- YWN3 (R3c): r2SCAN meta-GGA c11 388.4 GPa, c12 183.3 GPa, c13 102.3 GPa, c33 210.8 GPa, c44 25.74 GPa
- Ni2CuIO6 (R3, #146): DFT (PBEsol) (remark: doubtful: the cells may be in different spin or electronic states, so their differences needn't come from the stated change) c11 222.0 GPa, c12 158.6 GPa, c13 89.76 GPa, c33 147.4 GPa, c44 12.80 GPa, maximum local spin moment 1.323 μ_B
- FeCoAs (F-43m, #216): r2SCAN meta-GGA (remark: doubtful: the cell is unstable against strain in DFT) c11 79.48 GPa, c12 165.2 GPa, c44 -14.60 GPa
- TiInF6 (R-3m): r2SCAN meta-GGA (remark: doubtful: the cell is unstable against strain in DFT) c11 40.12 GPa, c12 148.4 GPa, c13 49.20 GPa, c33 111.1 GPa, c44 0.83 GPa
- WGaF6 (F-43m): PET-MAD-S 1.6 (machine-learned potential) c11 6.48 GPa, c12 10.04 GPa, c44 -5.53 GPa
- Os3Nb (Pm-3m, #221): HSE06 hybrid DFT (remark: doubtful) c11 573.1 GPa
- La2Ni4ZnGa3 (P-4m2): MACE-MPA-0 (machine-learned potential) c11 120.4 GPa, c12 36.94 GPa, c13 69.15 GPa, c33 97.24 GPa, c44 -13.44 GPa
- CrAgKO4 (I-4, #82): PET-MAD-S 1.6 (machine-learned potential) (remark: doubtful: it relaxed to a cell whose proportions differ from the given one's by over 8%) c11 53.75 GPa, c12 30.51 GPa, c13 27.39 GPa, c33 25.79 GPa, c44 -0.89 GPa
- PtCoBa2N (P4/mmm, #123), in the unit cell of Ca2CoPtN: PET-OMat-S (machine-learned potential) c11 341.3 GPa, c12 95.19 GPa, c13 133.4 GPa, c33 376.5 GPa, c44 39.03 GPa
- Al4NPSb2 (R3m, #160): PET-MAD-S 1.6 (machine-learned potential) c11 -668.0 GPa, c12 815.0 GPa, c13 45.66 GPa, c33 164.3 GPa, c44 -37.41 GPa
- GaW2C (R-3m, #166): HSE12s (remark: doubtful: the cell is unstable against strain in DFT) c11 210.9 GPa, c12 172.6 GPa, c13 211.8 GPa, c33 410.7 GPa, c44 -137.0 GPa
- GaScO3 (R3m), on the lattice of GaAlO3: MACE-MPA-0 (machine-learned potential) c11 320.8 GPa, c12 309.9 GPa, c13 271.5 GPa, c33 453.3 GPa, c44 -38.91 GPa
- AlIr5 (P4/mmm, #123): PET-OMat-S (machine-learned potential) (remark: doubtful: the cell is unstable against strain in DFT) c11 164.6 GPa, c12 388.6 GPa, c13 219.4 GPa, c33 402.2 GPa, c44 110.4 GPa
- MoRaF6 (R-3m, #166): DFT (PBEsol) (remark: doubtful: the cell is unstable against strain in DFT) c11 81.43 GPa, c12 48.39 GPa, c13 31.51 GPa, c33 92.04 GPa, c44 0.92 GPa
- VScCa2O6 (P4/mmm, #123): PET-OMat-S (machine-learned potential) c11 285.6 GPa, c12 82.42 GPa, c13 75.44 GPa, c33 300.2 GPa, c44 -218.0 GPa
- Bi2Zn4CsAs (P4/mmm, #123): DFT (PBEsol) (remark: doubtful: the cell is unstable against strain in DFT) c11 19.30 GPa, c12 45.72 GPa, c13 23.82 GPa, c33 26.11 GPa, c44 15.45 GPa
- TiHf3O8 (I-42m, #121): r2SCAN meta-GGA (remark: doubtful: the cell is unstable against strain in DFT) c11 412.4 GPa, c12 195.1 GPa, c13 101.0 GPa, c33 329.1 GPa, c44 7.00 GPa
- Zr2Sn2O (P4/mmm, #123): DFT (PBEsol) (remark: doubtful: the cell is unstable against strain in DFT) c11 143.6 GPa, c12 175.3 GPa, c13 62.12 GPa, c33 121.2 GPa, c44 -22.59 GPa
- Sc2ZrCo3 (P4/mmm): DFT (PBEsol) c11 223.1 GPa, c12 98.37 GPa, c13 81.14 GPa, c33 224.6 GPa, c44 54.11 GPa, Hill-averaged Poisson ratio 0.303
- CrSrS2 (P4/nmm, #129): PET-OMat-S (machine-learned potential) c11 21.46 GPa, c12 123.0 GPa, c13 29.17 GPa, c33 88.86 GPa, c44 9.52 GPa
- AlAgZr (P-62m, #189), in the unit cell of ZrPtAl: PET-OMAD-S (machine-learned potential) c11 183.1 GPa, c12 99.20 GPa, c13 157.2 GPa, c33 123.5 GPa, c44 84.89 GPa
- Cu6MnTa (P4/mmm, #123): PET-OMat-S (machine-learned potential) (remark: doubtful: the cell is unstable against strain in DFT) c11 132.4 GPa, c12 142.7 GPa, c13 109.6 GPa, c33 186.4 GPa, c44 79.07 GPa
- AuCuCs2C4 (P4/mmm, #123): DFT-LDA c11 32.23 GPa, c12 27.16 GPa, c13 0.91 GPa, c33 382.4 GPa, c44 -0.19 GPa
- KBiSe2 (P4/mbm): SevenNet-0 (machine-learned potential) c11 28.58 GPa, c12 6.32 GPa, c13 3.87 GPa, c33 62.26 GPa, c44 -4.29 GPa